Computed values

With DFT-r2SCAN, we obtain for La2Cu2Sn in Immm a ρ(300 K) of 62.2 uOhm cm.
Calculations on K2NiF4-type dicalcium silicate in I4/mmm (+2% biaxial strain in the (100) plane) with r²SCAN+D4 yield a static dielectric constant of 16.4.
With rSCAN, we obtain for CuSi in Pm-3m a formation enthalpy of 0.43 eV/atom.
With HISS, we obtain for Cu₂CdSiSeTe₃ in Cm a calculated minimum direct energy gap of 1.703 eV.